Simulation summary

When wurtzite-type AlN containing 4.17 at.% substitutional arsenic on an anion basis (stress-free, Al48N46As2 cell, uniform polarization reversal through the layered hexagonal structure) is calculated with r²SCAN+rVV10 (remark: this method missed its lab check; real films switch at far lower fields), the homogeneous-switching coercive field from the path's steepest slope, forward is 44.9 MV/cm and the intrinsic coercive field from the maximum slope of the switching path, backward is 44.9 MV/cm. We ran r²SCAN with HSE06 band edges on a Sr dopant on an Al site (SrAl) in cubic Ga₃AlP₄ (space group P4̄3m, no. 215) (an ordered alloy) (remark: this method missed its lab check) and found that its lowest stable defect charge state is -1 e. We ran one-shot HSE06 on r²SCAN+rVV10 orbitals and geometries on a theta-Al₂O₃ (001) slab model (space group C2/m, 6 cation layers, no substrate) (indexed on a 11.8 × 2.9 × 5.6 Å cell, 2×1 cell, with 1 × (O replaced by 2 Cl) on each face per 34 Å² cell) (remark: not checked against measurements) and found that its reaction energy relative to the bare film per O replaced by 2 Cl, consuming HCl and releasing H₂O (negative if favorable) is -1.861 eV and its ionisation energy change ΔIE from the bare film (bulk band-edge reference, two-face average) is -1.55 eV. When random substitution of aluminum by gallium in cubic ruthenium aluminide (RuAl) (space group Pm3̄m, no. 221) (25.0 per 100 lattice sites, or 50% of the Al sites) is calculated with PBEsol, the N(E_F) is 0.80 states/(eV atom). When an Al dopant on a Zr site adjacent to a Ta dopant on a Hf site (AlZr–TaHf) in HZO (HfZrO₄) (space group Pc, no. 7) (polar orthorhombic phase, Hf and Zr in alternate (001) planes, charge -2, atom: Ta with 6 O at 1.98 to 2.19 Å and 1 Zr at 2.91 Å, part of the defect) is calculated with r2SCAN, the QTAIM atomic charge of Ta in the ground state is 2.31 e. When the gas-phase dissociative electron attachment e⁻ + SiCpH3 → SiCpH2⁻ + H is calculated with B2GP-PLYP-D3(BJ)//ωB97X-D3(BJ) (remark: not checked against measurements), the E_th (thermochemical, 0 K) is 2.29 eV. When F on O's site next to a vacancy of O in hexagonal La2O3 (space group P-3m1) (charge -2, spin 3/2, on the O site with 6 La at a mean 2.73 Å and the O site with 4 La at a mean 2.39 Å, about Cs symmetry, nucleus: La with 6 O at 2.31 to 2.73 Å and 1 F at 2.96 Å, 3.83 Å from the atom with the most spin) is calculated with r²SCAN on HSE06 geometries (remark: hardly checked against measurements for such a metal; the ground state is unsure; the orbital term is left out, and may be large; the isotropic part lacks core polarization), the isotropic hyperfine constant a_iso of ¹³⁹La is 81.4 MHz and the b(¹³⁹La) (A∥ = a_iso + 2b) is 8.07 MHz. We ran LAK on r²SCAN geometries on C2/m β-Ga₂O₃ with 5.56% I-for-O substitution (3.2×10²¹ dopants per cm³) (periodic array of neutral dopants, site beside 3 Ga (1 of them tetrahedral), at the undoped r2SCAN lattice, no spin-orbit coupling) (remark: not checked against measurements) and found that its penetration of the Fermi level into the conduction band of the impurity-free host with as many electrons in a uniform positive background is 1.889 eV.